DFT results

Crystal; Space group; Case; Method; Remark; A_iso(⁷⁵As) [MHz]; Axial hyperfine interaction parameter b for ⁷⁵As (where A∥ = a + 2b) [MHz]
zinc blende GaAs; F-43m; point defect Cr_Ga, charge -1, spin 2, about Cs symmetry, nucleus: As with 3 Ga at 2.41 to 2.44 Å and 1 Cr at 2.48 Å, 2.48 Å from the atom with the most spin; r2SCAN on HSE06 geometries; "the isotropic part lacks core polarization; in a test radical the isotropic part was over 25% off the all-electron value"; -36.6; -7.69